Calculated properties

Task: estimate the scalar-relativistic MP2 result for a pair of neutral Kr and Pb atoms in vacuum (lowest-lying state found, unrestricted orbitals) (remark: unlike r2SCAN's).
Answer: net number of unpaired electrons at 0.6 Å 2

Q: What does rev-vdW-DF2 give for CH2C(a) → CH2(a) + C(a) on the molybdenum (111) surface?
A: The C–C separation in the transition state of the bond undergoing scission is 2.04 Å, the magnitude of the imaginary frequency at the transition state in the rigid-slab approximation is 379 cm-1, the Bader charge on the adsorbate in the transition state (net) is -1.60 e and the ΔZPE‡ (forward) is -0.10 eV.

Q: What does B2GP-PLYP-D3(BJ)//ωB97X-D3(BJ) give for gas-phase PtI2 fragmenting into PtI and atomic iodine (remark: not checked against measurements; includes a large, rough spin-orbit shift)?
A: The bond dissociation energy at 0 K is 2.61 eV.

Task: estimate the ωB97M-V//r2SCAN+rVV10 with a CCSD(T) cluster correction result for the reaction SiH4(g) + Cl* → H* + SiH3Cl(g) (exchange with a surface group; the two bonds swap partners) at a surface Sn atom next to Ge on Cl-covered Ge(001)-2×1 (2.56 nm² cell) (remark: not checked against measurements).
Answer: activation energy from the adsorbed state 1.49 eV, transition-state energy relative to the separated reactants 1.27 eV, reverse barrier from the adsorbed products 1.62 eV and overall activation energy, largest rise from any state to a later one, with desorption included 1.49 eV

Q: What does LAK on r2SCAN geometries give for an H atom (of a hydroxyl; nearest O at 0.980 and 1.85 Å; its O has Zn at 2.03 Å (which has 4 O), Zn at 2.09 Å (4 O), In at 2.15 Å (5 O)) at interstitial H (charge +1; as a hydroxyl; nearest metals Zn at 2.4 Å, In at 2.5 Å, Zn at 2.8 Å, Zn at 2.9 Å and Ga at 3.2 Å) in amorphous InGaZnO4 with a low mass density of 4.75 g cm⁻³ (remark: such values missed their lab check, which had only other elements; a learned potential made the glass; includes a lasting rearrangement of the glass)?
A: The ²H C_Q is 0.249 MHz and the EFG asymmetry parameter η is 0.07.

Q: What does B3LYP-D4/C-PCM with no outer waters give for aqueous [InF(OH)(H2O)4]⁺ (octahedral, singlet)?
A: The bond distance R(In–F) is 2.050 Å, the r(In-OH) is 2.058 Å, the r_min(In–O_water) is 2.259 Å and the maximum In–O distance to coordinated water is 2.289 Å.

Q: What does rev-vdW-DF2 give for the (10-12) surface plane of hexagonal NbSi2 (niobium disilicide) (space group P6_422) (outer planes as cut: Si2/Si/NbSi/Nb at depths of 0.0/0.5/0.9/1.3 Å) (remark: not checked against measurements)?
A: The surface energy per unit area (at mid-range chemical potentials) is 2.10 J m-2, the surface energy per unit area (Si-poor limit) is 2.16 J m-2 and the surface energy per unit area (Si-rich limit) is 2.04 J m-2.

Q: What does rev-vdW-DF2 give for AlH(CH3)Cl(ads) → AlH(CH3)(ads) + Cl(ads) on Al3Sc(111) with mixed Al/Sc termination (remark: this method missed its lab check)?
A: The barrier height from the adsorbed reactant to the transition state is 0.03 eV and the transition-state level on the energy profile, with the gas-phase reactant as zero is -1.68 eV.

Q: What does r2SCAN+rVV10 give for anatase TiO2 with 2 In for Ti and 1 W for Ti in 8 formula units (lowest arrangement found, stress-free, space group P1) (remark: not checked against measurements)?
A: The average length of the bonds to titanium is 1.950 Å, the shortest bond distance involving titanium is 1.845 Å, the effective CN of Ti atoms is 5.7, the max. Ti displacement from ideal site is 0.16 Å, the average length of the bonds to indium is 2.118 Å and the shortest bond distance involving indium is 2.077 Å.

Q: What does r2SCAN+rVV10//rev-vdW-DF2 give for the reaction CH2CHO* + O* → CH2CO* + OH* on Ir(111) (remark: not checked against measurements)?
A: The ΔEr (each adsorbed species calculated separately) is -0.16 eV.

Q: What does r2SCAN meta-GGA give for the recoil ejection of Cl from the surface of (111)-oriented aluminum with 4.8 × 10¹⁴ chlorine atoms/cm² added to its bare surface (outermost Cl atom with 1 Cl-Al bond to the surface, recoil along the outward surface normal, 0.83 nm² cell, 0 K) (remark: this method missed its lab check on differences between elements' cohesive energies)?
A: The ΔE for removal of neutral Cl to infinity (all atoms frozen) is 5.06 eV.

Task: estimate the r2SCAN+rVV10 on rescaled rev-vdW-DF2 geometries result for substitutional Cl at the Ni site 4.2 Å below the Al/Ni-terminated NiAl(110) surface (remark: the same calculation in rev-vdW-DF2 missed its lab check on pure metals).
Answer: energy to replace nickel with chlorine, using ferromagnetic solid nickel and gas-phase HCl minus ½ H2 as reservoirs 4.65 eV

Q: What does harmonic transition-state theory on optB88-vdW//rev-vdW-DF2 give for loss of iodine to the surface, cyclo[CH(SiI)CHCHCHCH]* → cyclo[CH(Si)CHCHCHCH]* + I*, on Si-terminated C54-TiSi2(111) (remark: the same calculation in rev-vdW-DF2 missed its lab check on barriers; no saddle, as the path falls straight to the products)?
A: The base-10 logarithm of the forward reaction rate constant in s⁻¹ at 200 °C is 7.3, the base-10 logarithm of the forward reaction rate constant in s⁻¹ at 300 °C is 7.8, the base-10 logarithm of the forward reaction rate constant in s⁻¹ at 400 °C is 8.2 and the log10 of the reverse reaction rate per site in s⁻¹ at unit coverages and 300 °C is 8.6.

Task: estimate the HSE06-D3(BJ)//r2SCAN+rVV10 result for the reaction Co(DME)* + 2 Cl* → Co vacancy + CoCl2(DME)(g) (DME = 1,2-dimethoxyethane) at a top Co atom (originally bonded to 5 Cl) on CoCl2 (10-14) (cell area 1.49 nm²) (remark: not checked against measurements).
Answer: ΔE_des of the etch product 2.56 eV

Task: estimate the DFT-LDA result for wz-AlN with O impurities on 12.5% of anion lattice sites, compensated by vacancies on 4.17% of cation lattice sites (fully relaxed Al46N42O6 supercell, single-domain) (remark: the same calculation in r2SCAN+rVV10 missed its lab check).
Answer: 33 component of the piezoelectric strain tensor d 6.7 pm/V, 31 component of the piezoelectric strain tensor d -3.1 pm/V, 15 component of the piezoelectric strain tensor d -3.4 pm/V and d33,f with in-plane substrate clamping, along c 4.72 pm/V

Task: estimate the RPBE//r2SCAN+rVV10 result for the etch step (*Si)2(*SiH)SiF + HF(g) + H2O(g) → (*Si)2SiF2 + *SiH2 + H2O(g) (HF breaking the Si-Si dimer bond, with H2O as the proton's relay; doped with As; As in place of a subsurface Si, two bonds from the site) on dimerized Si(100)-(2×1) with one terminal Si-H bond per dimer atom (in-plane cell area of 1.18 nm²) (remark: not checked against measurements; a state is metallic, and so sensitive to the k-mesh; for very heavy doping, and the dopant's effect is uncertain by about 0.1 eV).
Answer: energy of the separated products relative to the separated reactants -0.86 eV, reaction energy ΔEr (free reactants to adsorbed products, desorption excluded) -0.81 eV and E_des of the gaseous product -0.04 eV

Q: What does rev-vdW-DF2 on r2SCAN+rVV10 geometries give for Sb adatom on free-standing graphene with a divacancy having 4 edge C atoms substituted by O (remark: not checked against measurements; assumes that the spin changes freely)?
A: The through-sheet diffusion barrier from where the atom lands is 1.45 eV.

Task: estimate the r2SCAN + Boltzmann transport with electron-phonon scattering result for AuCu3-type YIn3 (space group Pm-3m) (remark: this method missed its lab check).
Answer: phonon-limited electrical resistivity at 295 K 13.4 μΩ·cm and electron mean free path at 295 K, ρλ/ρph 8.41 nm

Q: What does r2SCAN ΔSCF on r2SCAN+rVV10 geometries give for a Cl atom (bonded to Ti) of intact adsorbed TiCl4 on Ru(0001), with a quarter layer of O in hcp hollows (2×2) (coverage 0.99 per nm²) (remark: not checked against measurements; partly dissociated, with a bond stretched by over 18%; at best metastable, as a reacted form is lower; a bond of the surface opens)?
A: The Cl 2p3/2 XPS chemical shift referenced to Cl bonded to Ti in the free TiCl4 molecule after addition of the adsorbate-free surface's work function is -3.03 eV, the initial-state contribution to the Cl 2p3/2 core-level shift relative to Cl bonded to Ti in gas-phase TiCl4, with the work function of the adsorbate-free surface added is -1.08 eV and the screening term in ΔEB(Cl 2p3/2) relative to Ti-bound Cl in TiCl4(g), with the adsorbate-free work function φ added to the Fermi-referenced EB is -1.95 eV.

Q: What does HSE06-D3(BJ)//r2SCAN+rVV10 give for the reaction [C5H8O2]H* + RuO4 → [C5H8O2]ORuO2(OH)* at a full inhibitor layer of pivalic acid (bound by tBuCOOH + NH2* → C5H9O2* + NH3; 3.4 per nm²) on NH2/NH-terminated amorphous Si3N4 (4.3 NH2/nm², 4.3 NH/nm²) (supercell area of 1.16 nm²) (remark: not checked against measurements; an unconfirmed saddle; its edge-sharing tetrahedra may be unusually reactive; one patch of a glass that a learned potential made; the slab has a lower form)?
A: The transition-state energy relative to the separated reactants is 0.83 eV.

Task: estimate the HSE06-D3//r2SCAN+rVV10 result for H2O adsorbed on bare GaN(10-10) (coverage 1.01 per nm², reacted: split into OH (on Ga) and H (on N), 1 O-H bond opened) (remark: not checked against measurements).
Answer: adsorption energy of the reacted state relative to the gas-phase molecule (negative if exothermic) -2.46 eV

Q: What does transition-state theory on HSE06-D3(BJ)//r2SCAN+rVV10 give for the reaction O-H* + Hf(MeCp)2Me(OMe) → O-Hf(MeCp)2(OMe)* + CH4 (Hf(MeCp)2Me(OMe) = methoxo(methyl)bis(methylcyclopentadienyl)hafnium) at a full inhibitor layer of butylphosphonic acid (bound by BuPO3H2 + OH* → PC4H10O3* + H2O; 3.4 per nm²) on OH-terminated amorphous SiO2 (4.1 OH nm⁻²) (in-plane cell area 1.45 nm², pressure of the gas 10 Pa) (remark: not checked against measurements; from a constrained structure, not a true saddle; one patch of a glass that a learned potential made; the final products' energy is unknown; the slab has a lower form; with estimated vibrations)?
A: The log10 of the site-normalized net reaction rate in s⁻¹ at 150 °C, with competing channels neglected is -51.1, the log10 of the site-normalized net reaction rate in s⁻¹ at 250 °C, with competing channels neglected is -42.1 and the log10 of the site-normalized net reaction rate in s⁻¹ at 350 °C, with competing channels neglected is -35.9.

Task: estimate the dielectric-dependent range-separated hybrid r2SCAN result for Se on Hf's site in free-standing monolayer 1T-HfSe2 (remark: such values missed their lab check).
Answer: (−2/0) level relative to the valence band maximum 1.72 eV, (−2/0) level's depth below the conduction band minimum 0.33 eV and charge-state transition energy E(0/-2) on the absolute vacuum scale -4.77 eV

Q: What does ωB97M-V/SMD//B3LYP-D4 give for the aqueous cleavage of the Si-O bond of Si(OSiH3)(OH)2-OSiH3 (a cluster model of SiO2) by water (helped by H2SO4) (3 further explicit waters, etchant at 1 mol/L, its parts already together, associative path) (remark: this method missed its lab check)?
A: The gas-phase electronic component of the free-energy barrier at 25 °C is 37.3 kJ/mol, the continuum solvation component of the Gibbs free energy barrier at 25 °C is -25.5 kJ/mol, the ZPE correction to the activation free energy at 25 °C is 0.5 kJ/mol, the thermal enthalpy contribution to the Gibbs free energy of activation at 25 °C is -2.4 kJ/mol and the -TΔS term in the Gibbs free energy barrier at 25 °C is 63.0 kJ/mol.

Task: estimate the HSE06 hybrid DFT result for interstitial H near the SiO2/Si0.75Ge0.25(001) interface, with the Si0.75Ge0.25 strained to Si (on the a-SiO2 side, 1.9 Å from interface 2, bonds: 1 O at charge +1, 1 Si at charge -1) (remark: one site in one model).
Answer: total spin magnetisation in charge state +1 0.00 μB, d(H–O), shortest bond of the H atom, q = +1 0.972 Å and IAO partial charge on H (charge state +1) 0.44 e

Task: estimate the HSE06 on r2SCAN geometries result for a Zn atom (bonded to 4 O at 1.92 to 2.06 Å) in amorphous In-Ga-Zn-O (In:Ga:Zn = 4:2:3) (defect-free, melt-quenched sample 3) (remark: such values missed their lab check; a learned potential made the glass).
Answer: QCC C_Q for Zn-67 19.6 MHz

Task: estimate the HSE06 on r2SCAN+rVV10 geometries result for a HfSe2 monolayer on a polar CuInP2Se6 monolayer (√3×√3-on-1×1 heterostructure, rotation angle θ = 30°, misfit strain in the polar layer, which is polarized toward the HfSe2 on its Cu-containing side) (remark: not checked against measurements).
Answer: valence band maximum relative to the vacuum above (at Γ in the supercell's folded zone) -6.103 eV, fraction of the VBM state localized on layer 1 from the bottom 6 %, fraction of the VBM state localized on layer 2 from the bottom 94 %, conduction band minimum relative to the vacuum above (at M in the supercell's folded zone) -4.820 eV, layer 1 contribution to the CBM (layers counted from the bottom) 1 % and layer 2 contribution to the CBM (layers counted from the bottom) 99 %

Q: What does DFT (PBEsol) give for rhombohedral Zn3Au6Sr2 (space group R-3c) (cell and coordinates from the r²SCAN meta-GGA)?
A: The ballistic conductance per unit area across the (0001) plane is 0.450 ×10¹⁵ S/m², the ballistic conductance per unit area across the (10-10) plane is 0.425 ×10¹⁵ S/m², the ballistic conductance per unit area across the (11-20) plane is 0.421 ×10¹⁵ S/m² and the ballistic conductance per unit area across the (10-11) plane is 0.429 ×10¹⁵ S/m².

Task: estimate the rev-vdW-DF2 result for iodine substituted for one silicon atom 1.4 Å beneath the silicon-terminated (011) surface of RhSi with the MnP-type structure (crystal axes b, a, c in order of increasing length) (remark: metastable, as the impurity lies over 1 eV lower away from the site).
Answer: h_I above the clean-surface top atomic plane -1.29 Å, deviation of the iodine atom from the regular lattice position 0.27 Å, minimum I–Rh interatomic distance 2.55 Å, minimum I–Si interatomic distance 2.85 Å, Bader net atomic charge Q(I) 0.18 e and maximum host-atom displacement Δr_max 0.50 Å

Task: estimate the HSE06 ΔSCF on r2SCAN+rVV10 geometries result for a surface Zn atom (bonded to 2 O, and to 2 Cl of the adsorbate; 0.2 Å above the adsorbate-free surface's top heavy atom) beside the adsorbed product of the step MoO2Cl* → MoO2* + Cl* (earlier: MoO2Cl2 dissociates at its bond to Cl) on wurtzite (B4) ZnO with a bare (10-10) surface (adsorbed at an areal density of 0.75/nm²) (remark: its lab check passed, but had no case like this; the product may have lower forms).
Answer: zinc 2p3/2 core-electron binding energy shift (ΔCEBE) from the same level in the substrate 1.08 eV

Task: estimate the optB88-vdW//rev-vdW-DF2 result for P2 on Ni-terminated delta-Ni2Si(100) (axes b < a < c) (remark: the same calculation in rev-vdW-DF2 missed its lab check).
Answer: E_f (vs. PH3(g), H2(g)) -1.98 eV

Q: What does r2SCAN+rVV10 give for an O atom (in Cl3MoO; bonded to Mo) of the adsorbed product of the step MoOCl4 → MoOCl3* + Cl* on clean (111) surface of copper (adsorbed at an areal density of 1.14/nm²) (remark: may be in another magnetic state; the product may have lower forms)?
A: The d_O-Mo is 1.66 Å and the height relative to the topmost heavy atom of the surface before adsorption is 3.2 Å.